DFT results

Crystal  System  Theory  Potential energy change ΔV at 76.14 fs along the trajectory [eV]  Potential energy change ΔV at 98.74 fs along the trajectory [eV]
Si(110), with one H on each top Si atom  recoil ejection of SiH from the surface, kick along the outward normal to the group SiH as a whole, which has 3 Si-Si bonds to the surface and whose Si lies 1.22 Å below the highest atom, 1.25 nm² cell at 0 K, one trajectory after a recoil of 10.53 eV  r2SCAN molecular dynamics  8.43  8.49